Computed values

| Crystal | System | Functional | Remark | Result |
|---|---|---|---|---|
| pair of neutral P and Ni atoms in vacuum | lowest-energy state found, with respect to the isolated atoms | scalar-relativistic Hartree-Fock | not checked against measurements | interaction energy at a separation of 1.1 Å 36.41 eV; interaction energy at a separation of 1.2 Å 24.22 eV; interaction energy at a separation of 1.3 Å 16.60 eV; interaction energy at a separation of 1.4 Å 11.72 eV; interaction energy at a separation of 1.5 Å 7.963 eV; interaction energy at a separation of 1.6 Å 5.403 eV |
| pair of neutral Sc and Cr atoms in vacuum | lowest-energy state found, with respect to the isolated atoms | scalar-relativistic ωB97M-V | not checked against measurements | interaction energy at a separation of 0.2 Å 9547.0 eV; interaction energy at a separation of 0.25 Å 5956.2 eV; interaction energy at a separation of 0.3 Å 3861.7 eV; interaction energy at a separation of 0.35 Å 2585.5 eV; interaction energy at a separation of 0.4 Å 1797.9 eV; interaction energy at a separation of 0.45 Å 1298.5 eV |
| pair of neutral F and Ga atoms in vacuum | lowest-energy state found, with respect to the isolated atoms | scalar-relativistic r2SCAN | not checked against measurements | interaction energy at a separation of 1 Å 35.20 eV; interaction energy at a separation of 1.1 Å 17.38 eV; interaction energy at a separation of 1.2 Å 6.835 eV; interaction energy at a separation of 1.3 Å 0.706 eV; interaction energy at a separation of 1.4 Å -2.773 eV; interaction energy at a separation of 1.5 Å -4.670 eV |
| pair of neutral Ne and I atoms in vacuum | lowest-energy state found, with respect to the isolated atoms | scalar-relativistic LDA | not checked against measurements | interaction energy at a separation of 0.2 Å 9493.2 eV; interaction energy at a separation of 0.25 Å 5845.3 eV; interaction energy at a separation of 0.3 Å 3872.4 eV; interaction energy at a separation of 0.35 Å 2701.4 eV; interaction energy at a separation of 0.4 Å 1927.3 eV; interaction energy at a separation of 0.45 Å 1391.4 eV |
| pair of neutral Cr and Rb atoms in vacuum | lowest-energy state found, with respect to the isolated atoms | scalar-relativistic Hartree-Fock | not checked against measurements | interaction energy at a separation of 0.25 Å 9293.6 eV; interaction energy at a separation of 0.3 Å 6129.6 eV; interaction energy at a separation of 0.35 Å 4178.8 eV; interaction energy at a separation of 0.4 Å 2855.6 eV; interaction energy at a separation of 0.45 Å 2025.3 eV; interaction energy at a separation of 0.5 Å 1488.6 eV |
| an isolated pair of neutral Na and Al atoms | lowest electronic state found, relative to the separate atoms | scalar-relativistic Hartree-Fock | not checked against measurements | interaction energy at a separation of 0.8 Å 94.94 eV; interaction energy at a separation of 0.9 Å 58.34 eV; interaction energy at a separation of 1 Å 37.40 eV; interaction energy at a separation of 1.1 Å 25.10 eV; interaction energy at a separation of 1.2 Å 17.63 eV; interaction energy at a separation of 1.3 Å 12.88 eV |
| an isolated pair of neutral Mn and Co atoms | lowest electronic state found, relative to the separate atoms | scalar-relativistic Hartree-Fock | not checked against measurements | interaction energy at a separation of 0.6 Å 568.0 eV; interaction energy at a separation of 0.7 Å 310.7 eV; interaction energy at a separation of 0.8 Å 181.9 eV; interaction energy at a separation of 0.9 Å 111.1 eV; interaction energy at a separation of 1 Å 69.64 eV; interaction energy at a separation of 1.1 Å 45.79 eV |
| an isolated pair of neutral Na and Zr atoms | lowest electronic state found, relative to the separate atoms | scalar-relativistic CCSD(T) | not checked against measurements | interaction energy at a separation of 0.7 Å 297.9 eV; interaction energy at a separation of 0.8 Å 184.2 eV; interaction energy at a separation of 0.9 Å 121.0 eV; interaction energy at a separation of 1 Å 82.73 eV; interaction energy at a separation of 1.1 Å 57.51 eV; interaction energy at a separation of 1.2 Å 40.01 eV |